At the PBE+D3(BJ) level, Va_S^× (site 3 of 4) in ordered Hf0.75Zr0.25S2 (space group C2/m, monoclinic) (24 atoms/cell) (remark: doubtful: the moment doesn't fit the electron count, so bands are partly filled on this k-mesh) shows a cell spin magnetic moment of 1.447 μ_B and a maximum local spin moment of 0.216 μ_B.
According to r²SCAN+D4, P substituting for S (site 2 of 2) in Li2In2SeS3 (space group C2) (8.33% P) has a cell spin magnetic moment of 1 μ_B and a maximum local spin moment of 0.444 μ_B.
At the DFT (PBEsol) level, Va_Ti^× in TiRb4Se4 (space group P-43m, cubic) (36 atoms/cell) shows a cell spin magnetic moment of 4 μ_B and a maximum local spin moment of 0.524 μ_B.
At the DFT (PBE) level, N_O in rosiaite-type calcium metaantimonate (2.08% N-doped) shows a cell spin magnetic moment of 1 μ_B and a maximum local spin moment of 0.673 μ_B.
According to PBE+D3(BJ), Va_W^× in 2H-tungsten diselenide (24 atoms/cell) (remark: doubtful: the moment doesn't fit the electron count, so bands are partly filled on this k-mesh) has a cell spin magnetic moment of 0.750 μ_B and a maximum local spin moment of 0.105 μ_B.
At the r2SCAN meta-GGA level, N substituting for O in NaO4I (space group C2/c) (1 in 16) shows a cell spin magnetic moment of 1 μ_B.
At the DFT-LDA level, a neutral Ru vacancy in RuIrCo (space group P3m1) (27-atom cell) (remark: doubtful) shows a cell spin magnetic moment of 8.373 μ_B.
According to DFT (PBEsol), Te_P in Al3NPAs (space group P3m1, trigonal) (on 1 of 4 sublattice sites) (remark: doubtful) has a cell spin magnetic moment of 0.326 μ_B and a maximum local spin moment of 0.022 μ_B.
According to optB88-vdW, Va_Ba^× in ordered Ba0.5Sr0.5TiO3 (space group I4mm, tetragonal) (40 atoms/cell) (remark: doubtful: the moment doesn't fit the electron count, so bands are partly filled on this k-mesh) has a cell spin magnetic moment of 0.831 μ_B and a maximum local spin moment of 0.051 μ_B.
According to PBE+U, Cl substituting for O in rutile TiO2 (space group P42/mnm) (1 in 16) (remark: doubtful) has a cell spin magnetic moment of 1 μ_B.
According to DFT (PBEsol), P_Se in ordered W0.5Mo0.5Se0.5Te1.5 (space group P3m1, trigonal) (on 1 of 4 sublattice sites) (remark: doubtful: the moment doesn't fit the electron count, so bands are partly filled on this k-mesh) has a cell spin magnetic moment of 0.536 μ_B and a maximum local spin moment of 0.057 μ_B.
According to PBE+D3(BJ), N_O (4-fold site) in AlInO3 (space group P63/mmc, hexagonal) (on 1 of 18 sublattice sites) has a cell spin magnetic moment of 1 μ_B and a maximum local spin moment of 0.609 μ_B.